Simulation summary

We ran r²SCAN on SrCa2CuF8 (P-1) and found that its average electron effective mass is 25.00 m₀.

When C19H14O3 (P-1) is calculated with r²SCAN+rVV10, the average electron effective mass is 4.70 m₀.